Compound  Symmetry  System  Method  Remark  Ionization potential [eV]  expt.
Mo3 S4 Se2  -  ultrathin sheet  DFT (PBEsol)  -  5.72  -
La1 Sb2 Y1(11-20) surface  R-3m  4.5 Å thick layer  DFT (PBE)  -  4.15  -
Al1 As2 Ga2 Sb1(100) surface  I-4m2  8.2 Å thick layer  DFT (PBEsol)  -  4.77  -
theta-alumina(100) surface  -  5.8 Å thick layer  HSE06+D3(BJ)  -  8.26  -
ordered In0.5Ga0.5Sb(11-20) surface  P3m1  6.7 Å thick layer  DFT (PBE)  -  4.75  -
PbSnBr4  C2/m  sheet, 1 layer  DFT-LDA  -  6.75  -
Ba1 F1 N1 Sr1(11-20) surface  R3m  5.8 Å thick layer  DFT (PBEsol)  -  2.24  -
WMoO6  Pmc21  sheet, 2 layers  PBE0@PBE  doubtful  10.35  -
ordered In0.5Ga0.5S0.5Se0.5  R3m  ultrathin sheet, 1 ML  PBE0@PBE  -  6.72  -
wurtzite aluminum arsenide(10-10) surface  P63mc  10.5 Å thick layer  HSE06@PBE  -  5.75  AlAs (F-43m): ionisation energy 6 eV
Cr1 N3 Sr3(0001) surface  P63/m  5.3 Å thick layer  DFT (PBEsol)  doubtful  2.38  -
ordered In0.5Ga0.5Se0.25S0.25Te0.5  -  ultrathin sheet  HSE06@PBE  doubtful  5.78  -
HfZrPtS6  -  neutral S-on-Pt antisite in a sheet, 36-atom cell  r2SCAN+rVV10  doubtful  6.69  -
Au2WS4  P-42m  sheet, 2 layers  PBE+D3(BJ)  -  5.06  -
vacancy-ordered double perovskite cesium hexachlorostannate(111) surface  -  17.9 Å thick layer  DFT (PBEsol)  -  6.82  -
Bi1 Sb1 Te3  R3m  ultrathin sheet, 2 layers thick  PBE+D3(BJ)  doubtful  4.83  -